DFT results

r2SCAN meta-GGA gives an N vacancy with added Cl near the interface of pseudomorphic Al0.25Ga0.75N on GaN(0001) (1.6 Å into the GaN from interface 1, the Ga face, (0001), of GaN against Al0.25Ga0.75N) (remark: one site in one model; not checked against measurements) a binding energy (positive if bound) relative to a free Cl atom (charge +2 before and after) of 3.97 eV, a binding energy (positive if bound) relative to a free Cl atom (Fermi level at the VBM of GaN) of 3.85 eV, a binding energy (positive if bound) relative to a free Cl atom (Fermi level at mid-gap of GaN) of 2.67 eV and a binding energy (positive if bound) relative to a free Cl atom (Fermi level at the CBM of GaN) of 1.49 eV.

r2SCAN meta-GGA predicts that an As vacancy with added Cl near the interface of Al2O3 on cation-terminated In0.5Ga0.5As(001) (2.0 Å into the In0.5Ga0.5As from interface 1, the upper cation-terminated (001) face of In0.5Ga0.5As against Al2O3) (remark: one site in one model; includes a wider rearrangement of the stack; not checked against measurements) has a binding energy (positive if bound) relative to a free Cl atom (charge +1 before and after) of 2.95 eV, a binding energy (positive if bound) relative to a free Cl atom (charge 0 before and after) of 3.29 eV, a binding energy (positive if bound) relative to a free Cl atom (Fermi level at the VBM of In0.5Ga0.5As) of 3.62 eV, a binding energy (positive if bound) relative to a free Cl atom (Fermi level at mid-gap of In0.5Ga0.5As) of 3.52 eV and a binding energy (positive if bound) relative to a free Cl atom (Fermi level at the CBM of In0.5Ga0.5As) of 3.43 eV.

HISS gives a V_O–Cl complex near the o-Hf$_{0.5}$Zr$_{0.5}$O$_2$(100)/a-Al$_2$O$_3$ interface (0.7 Å into the amorphous Al2O3 from interface 1) (remark: one site in one model; a lower structure may be missing; not checked against measurements) a binding energy (positive if bound) relative to a free Cl atom (Fermi level at the VBM of orthorhombic Hf0.5Zr0.5O2) of -2.07 eV and a binding energy (positive if bound) relative to a free Cl atom (Fermi level at mid-gap of orthorhombic Hf0.5Zr0.5O2) of 1.15 eV.

r²SCAN+rVV10 gives a Se vacancy with added Cl near the interface of amorphous HfO2 on monolayer WSe2 (1.6 Å into the monolayer WSe2 from interface 1) (remark: one site in one model; not checked against measurements) a binding energy (positive if bound) relative to a free Cl atom (charge 0 before and after) of 3.31 eV, a binding energy (positive if bound) relative to a free Cl atom (Fermi level at the VBM of monolayer WSe2) of 4.36 eV and a binding energy (positive if bound) relative to a free Cl atom (Fermi level at mid-gap of monolayer WSe2) of 3.65 eV.